Calculated properties

Compound & Symmetry & Case & Theory & Remark & Result \\
\hline
gaseous BEtCl⁺ & - & singlet, cation of: chloro(ethyl)boron & ωB97X-D3(BJ) & - & E$_{ZPE}$ 1.902 eV \\
clean silicon(001)-2×1 with its top two layers of germanium & - & neutral C atom on Si's site, surface cell area 2.36 nm² & rev-vdW-DF2//r2SCAN+rVV10 & r2SCAN+rVV10 missed its lab check & layer-9-to-layer-3 segregation energy, inter-row position, negative values favour segregation 0.30 eV; layer-9-to-layer-3 segregation energy, beneath-dimer-row position, negative values favour segregation -0.39 eV; layer-9-to-layer-4 segregation energy, inter-row position, negative values favour segregation 0.02 eV; E$_{seg}$, 9th → 4th layer, under a dimer row (negative if favorable) -0.49 eV; sixth-layer segregation energy, referenced to the ninth layer, negative if favourable -0.06 eV \\
amorphous In-Ga-Zn-O (In:Ga:Zn = 3:1:1) & - & hydroxyl's H at interstitial H (charge -1; with two electrons trapped on metals) & LAK on r2SCAN geometries & such values missed their lab check, which had only other elements; a learned potential made the glass; most sites may ionize in a larger cell; most sites include a lasting rearrangement of the glass; most sites are probably less stable than at charge +1 & arithmetic mean of the ²H C_Q magnitudes at 15 sites 0.257 MHz; smallest absolute ²H quadrupole coupling constant C_Q among 15 sites 0.173 MHz; largest absolute ²H quadrupole coupling constant C_Q among 15 sites 0.302 MHz; ²H NQCC (C_Q) magnitude scatter (1σ, N = 15 sites) 0.037 MHz; size of the quadrupole coupling C_Q of ²H (mean over the 5 sites where its O is bonded to 2 In) 0.276 MHz; mean magnitude of the ²H quadrupolar coupling constant C_Q over the 3 sites whose O is bonded to 2 In and 1 Zn 0.228 MHz \\
gas-phase dissociation AsH2(OtBu) → AsH(OtBu) + H & - & - & B2GP-PLYP-D3(BJ)//ωB97X-D3(BJ) & not checked against measurements & ΔE$_{diss}$(0 K) 2.81 eV \\
thermal ALD of TiSi2 on Si-terminated C54-TiSi2(111) from TiCpCl3, then SiHCl3, then H2 & - & doses: 10 Pa for 2 s then 100 Pa for 10 s then 100 Pa for 10 s, with 5 s purges & a mean-field microkinetic model on rev-vdW-DF2 (worse than guessing on published processes) & this model missed its lab check; the model has no sink for the precursor's carbon, so any that stays limits growth; saturation is unsure, as dense layers rebuild the surface; etching, with solid C favoured; that may be false, as this functional puts deposition too far uphill; the amount may depend on the film's assumed reach & net Si deposition per ALD cycle at 300 °C -10 atoms/nm²; net Ti deposition per ALD cycle at 300 °C -5.0 atoms/nm²; net Si deposition per ALD cycle at 400 °C -10 atoms/nm²; net Ti deposition per ALD cycle at 400 °C -5.0 atoms/nm² \\
bare W(110) & - & reaction HfCp2Me2 → Hf(C5H5)2Me* + Me* (HfCp2Me2 = bis(cyclopentadienyl)dimethylhafnium) at a full inhibitor layer of acetylacetone (enol) (bound by Hacac → C5H7O2* + ½ H2; 2.7 per nm²), less one molecule per cell,, 1.48 nm² cell, gas at 10 Pa & transition-state theory on rev-vdW-DF2//r2SCAN+rVV10 & not checked against measurements; no saddle was found; the products lie above the transition state; with estimated vibrations & log10 of forward reaction events per site per second at 250 °C, disregarding the reverse reaction 3.6 \\
amorphous InGaZnO$_{4}$ quenched at 270 K/ps & - & Zn atom (bonded to 4 O; to 3 O without the defect; 2.08 Å from the defect) at an O vacancy (charge +2; the missing O was bonded to 1 In and 3 Zn; nearest metals Zn at 1.9 Å, Zn at 2.1 Å, In at 2.6 Å, Zn at 2.9 Å and Ga at 3.3 Å) & r2SCAN & not checked against measurements; a learned potential made the glass; includes a lasting rearrangement of the glass; without the cell's charged background, about 0.2 eV higher per unit of positive charge; with the core hole its sign may differ & Zn 1s binding energy shift in the initial-state approximation, relative to the Zn mean in the pristine film 0.02 eV; initial-state Zn 1s core-level binding energy shift relative to the same atom in the defect-free structure -0.68 eV \\
amorphous SiO2 with 4.1 OH per nm² & - & reaction O-[C3H9Si]* + Ru(EtCp)2 → O-Ru(EtCp)* + [C3H9Si]EtCp (Ru(EtCp)2 = bis(ethylcyclopentadienyl)ruthenium) at a full inhibitor layer of hexamethyldisilazane (bound by SiMe3(NHSiMe3) + H* → SiC3H9* + SiC3H11N; 2.8 per nm²), 1.45 nm² cell, gas at 10 Pa & transition-state theory on HSE06-D3(BJ)//r2SCAN+rVV10 & not checked against measurements; from a constrained structure, not a true saddle; one patch of a glass that a learned potential made; the slab has a lower form; with estimated vibrations & k$_{B}$ T² d ln k/dT for the reaction from the adsorbed state at 250 °C 4.43 eV; log10[k(250 °C)/s⁻¹] for the adsorbed precursor state reacting -31.6; log10 of the reactive sticking probability at 250 °C -45.1 \\
Ni_ad on free-standing ML GaSe & - & - & HSE06 & the same atoms are lower as another defect; such sites, shapes and spins missed their lab check & perpendicular height of the Ni atom above the sheet's outermost atomic plane for q = 0 0.62 Å; Bader net charge on nickel in charge state 0 0.08 e; net magnetic moment from spin at q = -1 1 μB; d$_{min}$(Ni–Se) in charge state -1 2.36 Å; Bader net charge on nickel in charge state -1 0.37 e; net magnetic moment from spin at q = -2 0.0 μB \\
wurtzite GaN & - & nickel in an interstitial position (Ni$_\text{i}$), charge +1, spin 1/2, about Cs symmetry, nucleus: Ga with 4 N at 1.94 to 1.95 Å, 3.92 Å from the atom with the most spin, mean of 2 alike & r2SCAN on HSE06 geometries & the isotropic part lacks core polarization; in a test radical the isotropic part was over 25% off the all-electron value & ⁶⁹Ga isotropic hyperfine coupling 62.4 MHz; ⁶⁹Ga anisotropic hyperfine parameter b (A∥ = a + 2b) 5.58 MHz \\
transition state of the gas-phase ligand exchange MoOF4 + SiH3N(CH3)2 → MoO(N(CH3)2)F3 + SiH3F & - & singlet-state reaction & ωB97X-V & - & d(Mo–F) of the breaking bond 2.21 Å; Mo-F Mayer bond order (breaking bond) 0.31; d(Si–N) of the breaking bond 2.05 Å; Si-N Mayer bond order (breaking bond) 0.55; distance between the Mo and N atoms of the bond being made 2.12 Å; MBO(Mo···N) for the bond being formed 0.67 \\
Si(100)-(2×1), with one OH and one H on each dimer, and every OH on the same side of the row, after replacing 1.7 OH per nm² by Cl & - & removal of one surface atom as SiCl(g), 1.18 nm² cell & rev-vdW-DF2//r2SCAN+rVV10 & not checked against measurements; an upper bound & ΔE$_{removal}$ at the most favorable site found, with any ligands drawn from the surface 5.77 eV \\
an isolated pair of neutral Sn and Te atoms & - & lowest electronic state found, classical scattering by the repulsive part of the potential, by centre-of-mass energy & scalar-relativistic MP2 & not checked against measurements & diffusion cross-section Q⁽¹⁾ at E = 100 eV 5.61 Å²; diffusion cross-section Q⁽¹⁾ at E = 300 eV 3.67 Å² \\
CsAgCl3 & I4/mmm & r2SCAN structure & r2SCAN & without dispersion, so weakly bound layers or chains may lie too far apart & ⟨v$_{F}$⟩ 4.99 ×10⁵ m/s \\
Pt$_{2}$Al$_{3}$ & P$\bar{3}$m1 & randomly located aluminum vacancy defects (V_Al), Al-site fraction 10%, overall site fraction 6.0/100 & PBEsol & - & mass density 9.88 g/cm³; volume change relative to the perfect crystal with the same number of lattice sites (uncertainty at least 0.5 percentage points) -1.9 % \\
YPd2Al & P63/mmc & r2SCAN structure & r2SCAN + Boltzmann transport with a constant mean free path & not checked against measurements & Δρ$_{⊥}$/ρ$_{0}$ (orbital, averaged over three axes, Bλ = 100 T·nm) 2.3 %; Δρ$_{⊥}$/ρ$_{0}$ (orbital, averaged over three axes, Bλ = 1000 T·nm) 44 %; longitudinal orbital magnetoresistance Δρ/ρ at Bℓ = 100 T nm, averaged over three axes 1.2 %; longitudinal orbital magnetoresistance Δρ/ρ at Bℓ = 1000 T nm, averaged over three axes 17 % \\
one iridium atom on an unsupported GaSe monolayer with one selenium vacancy on the upper side & - & adatom arriving from the upper side, at its relaxed position, 63-atom periodic layer & HSE06+rVV10 on r2SCAN+rVV10 geometries & - & ε$_{HOMO}$ relative to E$_{vac}$ on the atom's side -6.28 eV; LUMO energy relative to the vacuum level on the atom's side -4.96 eV \\
Ge(111):Cl & - & reaction SiH2Cl2(g) + Cl* → H* + SiHCl3(g) (exchange with a surface group; the two bonds swap partners) at a surface Ge atom, surface cell area 1.25 nm² & transition-state theory on rev-vdW-DF2//r2SCAN+rVV10 & not checked against measurements & log10(rate/s⁻¹) per free site from the gas at 1 Torr, 300 °C -12.8; log10(rate/s⁻¹) per free site from the gas at 1 Torr, 400 °C -10.7; log10(rate/s⁻¹) per free site from the gas at 1 Torr, 500 °C -9.2; common logarithm of the rate constant in s⁻¹ for the adsorbed reactant to cross the barrier at 300 °C -3.7; common logarithm of the rate constant in s⁻¹ for the adsorbed reactant to cross the barrier at 400 °C -1.5; common logarithm of the rate constant in s⁻¹ for the adsorbed reactant to cross the barrier at 500 °C 0.2 \\
Al(CH3CH(CH3)O)(CH3) adsorbed on Al-terminated γ-TiAl(110) & - & - & rev-vdW-DF2 & - & Bader charge on the adsorbate (net) -0.48 e; ΔΦ upon adsorption (1 adsorbate per 1.37 nm²) -0.39 eV; ω$_{max}$ of the adsorbate (harmonic) 3022 cm⁻¹ \\
adlayer of cymene on Ru(10-11) & - & 1.59 nm² cell, cymene: p-cymene & rev-vdW-DF2 & at best metastable in rev-vdW-DF2; a forced packing, past saturation & work function at a coverage of 3.2 per nm² 3.38 eV; mean Bader partial charge summed over each adsorbate, at 3.2 adsorbates per square nanometer -0.62 e; work function at a coverage of 3.8 per nm² 3.30 eV; mean Bader partial charge summed over each adsorbate, at 3.8 adsorbates per square nanometer -0.59 e \\
SiPh(OMe)3 adsorbed on 4H-SiC(0001), with one OH on each top Si atom & - & molecular adsorbate, areal density 0.56 nm⁻² & ωB97M-V//r2SCAN+rVV10 & not checked against measurements; an idealized termination & adsorption energy E$_{ads}$ (negative = exothermic) -1.04 eV \\
hydroxylated monoclinic ZrO$_{2}$ ($\bar{1}$11) surface with a bridging OH density of 4.5 nm⁻² & - & reaction Hacac → acac* + H* (by O-H scission; Hacac = acetylacetone (enol)), surface cell area 1.33 nm², p = 10 Pa & transition-state theory on r2SCAN+rVV10 & this method missed its lab check on sticking probabilities; a lower path may exist; the product can fall back, so it assumes a further step that takes 1 s & log10 of the site-normalised net rate (s⁻¹) at 150 °C, parallel reactions not considered 4.3; log10 of the site-normalised net rate (s⁻¹) at 250 °C, parallel reactions not considered 1.5; log10 of the site-normalised net rate (s⁻¹) at 350 °C, parallel reactions not considered -1.0; log10 of the site-normalised net rate (s⁻¹) at 450 °C, parallel reactions not considered -2.8 \\
fcc Al(100) with a single C adatom per supercell & - & in-plane cell area 128 Å² & r2SCAN & not checked against measurements & fraction of reflected electrons with conserved in-plane wavevector 0.59; interband share of electron reflection 0.05 \\
the gas-phase dissociative electron attachment e⁻ + SnMe(NMe2)2 → SnMe(NMe2) + NMe2⁻ & - & - & r2SCAN-D4//ωB97X-D3(BJ) & not checked against measurements & thermochemical onset at 0 K 0.62 eV \\